Computed values

* tetragonal Ni1 P1 Zr4 in I422, #97: r2SCAN shear modulus 51 GPa, Young's modulus 135 GPa
* Sc5Te4 in I4/m, (120) surface: r2SCAN+rVV10 work function 3.3 eV
* D03 Fe3Si, (110) surface: r2SCAN work function 4.7 eV
* Y2Hf2N3 in C2/m: r2SCAN shear modulus 113 GPa, Young's modulus 277 GPa
* rhombohedral C4 Ta3 Zr1 in R-3m, #166: r2SCAN density 12.28 g/cm³, energy above competing phases 4 meV/atom, cohesive energy 8.29 eV/atom, states at Fermi level 0.28 per eV per atom
* NiPd3S4 in P42/m, (121) surface, no spin: r2SCAN ionization energy 5.7 eV
* orthorhombic Ba2 Cu1 O3 in Immm, #71: r2SCAN+rVV10 density 6.36 g/cm³, energy above competing phases -35 meV/atom, cohesive energy 5.09 eV/atom
* InGa2N3 in P63mc, no spin: r2SCAN volume 13 Å³/atom
* orthorhombic Ag1 Sb1 Te1 in Pnma, #62: r2SCAN energy of formation -0.1 eV/atom
* orthorhombic Ag2 S2 Sn1 Te1 in Cmc21, #36, V_Ag (q = 0), μ_Ag at the Ag-rich limit: r2SCAN+rVV10 defect formation energy 0.7 eV
* Ca2Ir3O8 in R-3m: r2SCAN (remark: the magnetic order is undecided) largest atomic moment 0.14 μB, magnetisation 0.07 T, size of the spin polarisation at Fermi level 71 %
* LaYO2 in R-3m, (10-11) surface: r2SCAN surface energy 0.8 J/m2
* alpha-MoSi2 in I4/mmm, #139, (110) surface: r2SCAN surface energy 2.3 J/m2
* triclinic Ca4 O11 Ti4 in P1, #1: r2SCAN (remark: with most of the surface rearranged) elongation of the equilibrium shape 1.08, flatness of the equilibrium shape 1.008, share of the equilibrium shape on its main form of face 13 %, mean surface energy of the equilibrium shape 1.13 J/m², formation energy of a 5 nm particle -3.195 eV per atom, sphericity of the equilibrium shape 0.95
* iridarsenite (IrAs2): r2SCAN+rVV10 bulk modulus 173 GPa
* cubic Cu1 Ni4 U1 in F-43m, #216, (110) surface: r2SCAN surface energy 2.2 J/m2
* rhombohedral In3 Se4 in R-3m, #166: r2SCAN+rVV10 shear modulus 10 GPa, Young's modulus 27 GPa
* orthorhombic C3 Ta1 Ti2 in Pnma, #62, isolated Al solute atom: r2SCAN heat of solution of Al 0.79 eV, heat of solution of Al at saturation 1.18 eV, change of volume by one atom of Al -0.9 Å³
* tetragonal As7 Cu1 In8 S32 in I-4, #82: r2SCAN+rVV10 density 3.53 g/cm³, energy above competing phases 156 meV/atom, cohesive energy 3.27 eV/atom
* SrMg2Cd9 in I41/amd, pair: Cd Mg: a learned potential, in random cells that it relaxed and DFT didn't ordering energy by a learned potential, in cells that it relaxed and DFT didn't 8 meV per atom
* cubic In2 O7 Ti2 in Fd-3m, #227: r2SCAN density 5.91 g/cm³, energy above competing phases 111 meV/atom, cohesive energy 5.64 eV/atom
* orthorhombic La3 Mg4 Sn4 in Immm, #71: PBEsol energy of formation -0.6 eV/atom
* CaLa2SnN in P4/mmm, (101) surface: r2SCAN+rVV10 surface energy 1.1 J/m2
* Ba3Ge2S7 in P21/c: HSE06 calculated band gap 3.5 eV
* orthorhombic Bi1 N1 O4 in Aem2, #39, (100) surface: r2SCAN+rVV10 surface energy 0.2 J/m2
* monoclinic Ir1 Nb1 O6 Sr2 in P21/c, #14, NM calculation: r2SCAN density 7.33 g/cm³, cohesive energy 6.04 eV/atom
* trigonal Al24 C32 Cl1 Hf16 in P3m1, #156, NM calculation: r2SCAN volume 12 Å³/atom
* rhombohedral Ru5 Si4 Zn1 in R-3m, #166: r2SCAN shear modulus 118 GPa, Young's modulus 307 GPa
* rhombohedral Ba1 C2 N2 O2 in R-3c, #167, gap: HSE06, wavelength: 589, thickness: 500: r2SCAN+rVV10 with independent particles and HSE06's gap, where absorption reaches 1 per μm (remark: by direct transitions alone, 0.04 eV above the indirect gap) photon energy at which absorption reaches 1 per μm 6.05 eV
* LiNd(SO4)2 in P-1: r2SCAN volume 12 Å³/atom
* rhombohedral Dy1 S2 Tl1 in R-3m, #166: HSE06 (remark: 4f levels left out) calculated least direct gap 3.20 eV, calculated band gap with spin-orbit coupling 1.93 eV
* Mg3ZnSe4 in Pmn21: r2SCAN volume 25 Å³/atom